Computed values

optB88-vdW gives Ag3Au3Zn4 (No. 12) (remark: doubtful: it includes the strain energy of another functional's geometry) a mixing enthalpy with respect to Immm Au3Zn2 and Immm Ag3Zn2 of -34.98 meV atom⁻¹. DFT (LDA) predicts that AgAu5Zn4 (No. 12) (remark: doubtful: it includes the strain energy of another functional's geometry) has a mixing enthalpy with respect to Immm Au3Zn2 and Immm Ag3Zn2 of 0.382 meV atom⁻¹.